{"compound": "(110) Zr₄FeCu₃ surface", "space_group": "P4/mmm, no. 123", "system": "t_film = 6.8 Å", "method": "PBEsol+DMFT", "largest long-lived d-shell local moment in the paramagnetic state [μB]": 0.230, "largest unscreened (instantaneous) d-shell local moment [μB]": 1.776, "effective mass enhancement": 1.034}